Simulation summary

- B4 ZnO, substitutional fluorine on the oxygen site next to substitutional nitrogen on the oxygen site: HSE06 (remark: shallow levels aren't counted) lowest charge at which the defect is stable 0 e
- (10-10)-oriented 6H-perovskite Ru2ZnBa3O9 surface, terminated by a half layer of Ba2Zn2, with O beneath, from the bulk band edges: HSE06 electron affinity χ 2.51 eV
- Ti4Fe3CaO12 (Im-3, #204): r²SCAN+U calculated smallest direct gap 1.59 eV
- Al2Ni6Y3 (Im-3m, #229), neutral missing yttrium atom, at the Y-rich extreme: r²SCAN unrelaxed formation energy E_f 3.49 eV